When Sn-substituted perovskite BaZrO3 (2 Sn on Zr sites per 8 formula units) (one SQS supercell relaxed to zero stress, P4/mmm symmetry) is calculated with r²SCAN+rVV10 (remark: not checked against measurements; its symmetry isn't settled), the mean barium–ligand distance is 2.953 Å, the shortest bond distance involving barium is 2.931 Å, the Ba-site ECoN is 12.0, the max. Ba displacement from ideal site is 0.02 Å, the mean tin–ligand distance is 2.075 Å and the shortest bond distance involving tin is 2.067 Å.
When perovskite BaZrO3 with 1 Ca for Zr and 1 O vacancy in 8 formula units (lowest arrangement found, stress-free, space group Pm) is calculated with r²SCAN+rVV10 (remark: not checked against measurements), the mean barium–ligand distance is 2.944 Å, the shortest bond distance involving barium is 2.732 Å, the Ba-site ECoN is 10.9, the max. Ba displacement from ideal site is 0.09 Å, the mean zirconium–ligand distance is 2.092 Å and the shortest bond distance involving zirconium is 1.891 Å.
When perovskite BaZrO3:Al,Nb (1 Al_Zr + 1 Nb_Zr per 8 f.u.) (lowest arrangement found, stress-free, space group Pm-3m) is calculated with r²SCAN+rVV10 (remark: not checked against measurements), the mean barium–ligand distance is 2.924 Å, the shortest bond distance involving barium is 2.841 Å, the Ba-site ECoN is 11.8, the max. Ba displacement from ideal site is 0.11 Å, the mean zirconium–ligand distance is 2.092 Å and the shortest bond distance involving zirconium is 2.066 Å.
We ran r²SCAN+rVV10 on Ce-substituted perovskite BaZrO3 (1 Ce on Zr sites per 8 formula units) (R-3, stress-free) (remark: not checked against measurements) and found that its mean barium–ligand distance is 2.941 Å, its shortest bond distance involving barium is 2.737 Å, its Ba-site ECoN is 11.1, its max. Ba displacement from ideal site is 0.06 Å, its mean zirconium–ligand distance is 2.106 Å and its shortest bond distance involving zirconium is 2.057 Å.